Calculated properties

At the r2SCAN meta-GGA level, SrMg4Ge3 (#123) shows a cell volume per atom of 22.6 Å^3/atom.

At the EAM (force field) level, CoPd2Ni5 (#12) shows a cell volume per atom of 12.3 Å^3/atom.

According to r2SCAN meta-GGA, BaPdAg2Ga4 (R-3m) has a cell volume per atom of 20.7 Å^3/atom.

At the r2SCAN meta-GGA level, Cd4Te2SSe (#8) shows a cell volume per atom of 31.0 Å^3/atom.